According to r²SCAN+rVV10, Rb3Y2ScS6 (space group C2/m, #12) has an E_f of -2.12 eV atom⁻¹.

According to r2SCAN meta-GGA, V6PdSn (space group Pm-3) has an E_f of -0.10 eV atom⁻¹.

According to r2SCAN meta-GGA, Pt9InGa2 (space group P4/mmm, #123) has an E_f of -0.45 eV atom⁻¹.

According to r²SCAN+U, Li8FeO6 (space group P-1, #2) has an E_f of -1.94 eV atom⁻¹.

According to r²SCAN+rVV10, Bi3As (space group Pmm2, #25) has an E_f of 0.04 eV atom⁻¹.

According to r2SCAN meta-GGA, AcCd (space group Pm-3m, #221) has an E_f of -0.34 eV atom⁻¹.

According to r2SCAN meta-GGA, K3Mg2CdH9 (space group P-3m1, #164) has an E_f of -0.27 eV atom⁻¹.

According to r2SCAN meta-GGA, ThTc2Si2 (space group I4/mmm) has an E_f of -0.69 eV atom⁻¹.

At the r2SCAN meta-GGA level, SrYb2O4 (space group Pnma, #62) shows an E_f of -3.35 eV atom⁻¹.

According to r²SCAN+rVV10, KAuI6 (space group P-1, #2) has an E_f of -0.45 eV atom⁻¹.

At the r²SCAN+rVV10 level, Y3Bi2Sb (space group P-3m1) shows an E_f of -1.23 eV atom⁻¹.

At the r²SCAN+U level, PaMo4O12 (space group I4/mmm, #139) shows an E_f of -2.29 eV atom⁻¹.